Computed values

When an As vacancy near the interface of Al2O3 on cation-terminated In0.5Ga0.5As(001) (4.8 Å into the In0.5Ga0.5As from interface 2, the lower cation-terminated (001) face of In0.5Ga0.5As against Al2O3, at a site bonded to 2 Ga + 2 In) is calculated with HISS (remark: one site in one model; one charge is only metastable; includes a wider rearrangement of the stack; the same calculation in HSE06 missed its lab check), the -1/-2 CTL relative to the In0.5Ga0.5As VBM is 1.37 eV.